Q: What does DFT (r2SCAN) give for HfTa2C3 (Immm)?
A: The crystallographic density Dx is 13.87 g cm⁻³, the formation energy ΔEcp relative to the most competing phases is 4 meV per atom, the E_coh per atom is 8.37 eV/atom and the D(EF) is 0.26 per eV per atom.

Q: What does DFT (r2SCAN) give for HfOsSi (P-62m)?
A: The crystallographic density Dx is 14.11 g cm⁻³, the E_coh per atom is 7.28 eV/atom and the D(EF) is 0.411 per eV per atom.

Q: What does r2SCAN+rVV10 give for KInClF3 (Cmcm)?
A: The crystallographic density Dx is 3.22 g cm⁻³, the formation energy ΔEcp relative to the most competing phases is 81 meV per atom and the E_coh per atom is 3.86 eV/atom.

Task: estimate the DFT (r2SCAN) result for LaIr3B2 (P6/mmm).
Answer: crystallographic density Dx 14.69 g cm⁻³, formation energy ΔEcp relative to the most competing phases 41 meV per atom, E_coh per atom 6.97 eV/atom and D(EF) 0.33 per eV per atom